First-principles data

With HSEsol, we obtain for MnCo2Pb3 intermetallic (Cmmm) a lowest optical phonon at the zone centre (negative if imaginary) of 54.19 cm⁻¹.
With DFT-PBEsol, we obtain for Nb2Ni intermetallic (Fmmm) a lowest optical phonon at the zone centre (negative if imaginary) of 128.0 cm⁻¹.
Calculations on Ga2AgS3I (Cm) with DFT-r2SCAN yield a lowest optical phonon at the zone centre (negative if imaginary) of 26.90 cm⁻¹.
With vdW-DF3-opt1, we obtain for magnesium mercury telluride (MgHgTe2) (P-4m2) (-1% biaxial strain in the (001) plane) a lowest optical phonon at the zone centre (negative if imaginary) of 24.22 cm⁻¹.
Calculations on Mn2CoGa intermetallic (F-43m) (+3.6% biaxial strain in the (001) plane) with DFT-PBEsol (remark: doubtful) yield a lowest optical phonon at the zone centre (negative if imaginary) of 197.6 cm⁻¹.
With PET-OMat-S (machine-learned potential), we obtain for Mn2AlB2 MAB phase (Cmmm) (-2% uniaxial strain along [100]) a lowest optical phonon at the zone centre (negative if imaginary) of 208.3 cm⁻¹.
Calculations on Ag3CuAl2 (P3m1) with PET-OMat-S (machine-learned potential) yield a lowest optical phonon at the zone centre (negative if imaginary) of 37.54 cm⁻¹.
With Stillinger-Weber (force field), we obtain for Cd4STe3 (Cm) a lowest optical phonon at the zone centre (negative if imaginary) of 58.32 cm⁻¹.
Calculations on Cd5S4Se (I-4) with DFT-r2SCAN yield a lowest optical phonon at the zone centre (negative if imaginary) of 53.90 cm⁻¹, a mean lattice thermal conductivity at 300 K of 9.627 W/(m K), a lattice thermal conductivity across the c axis at 300 K of 10.12 W/(m K), a lattice thermal conductivity along the c axis at 300 K of 8.644 W/(m K) and a mean lattice thermal conductivity at 300 K with a single isotope of each element of 9.904 W/(m K).
Calculations on AgCuIn2S4 (I-42m) with DFT-r2SCAN yield a lowest optical phonon at the zone centre (negative if imaginary) of 48.68 cm⁻¹.
With Stillinger-Weber (force field), we obtain for Cd4S2SeTe (Cm) a lowest optical phonon at the zone centre (negative if imaginary) of 69.95 cm⁻¹.
With r2SCAN+rVV10, we obtain for MoTi4S5Se5 (P3m1) a lowest optical phonon at the zone centre (negative if imaginary) of 17.61 cm⁻¹.